{"compound": "Y₂AlIr₃", "space_group": "R3̄m", "method": "MACE-MPA-0 (machine-learned potential)", "formation energy per atom [eV per atom]": -0.89}
{"compound": "InSnBi", "space_group": "P3m1", "method": "DFT (PBEsol)", "formation energy per atom [eV per atom]": 0.03}
{"compound": "SrMg₆Al₂", "space_group": "P4/mmm", "method": "optB88-vdW", "formation energy per atom [eV per atom]": -0.13}
{"compound": "BaIrNiZn", "space_group": "R3m", "method": "HSE06 hybrid DFT", "remark": "doubtful: it includes the strain energy of another functional's geometry", "formation energy per atom [eV per atom]": -0.18}